Computed values

[r²SCAN with semicore states] a-In-Zn-O (cation ratio In:Zn = 1:1), O atom (bonded to 1 In and 3 Zn at 1.91 to 2.19 Å), sample 7, generated by quenching, no defect introduced (remark: such values missed their lab check; a learned potential made the glass): ¹⁷O quadrupolar coupling constant C_Q = -2.66 MHz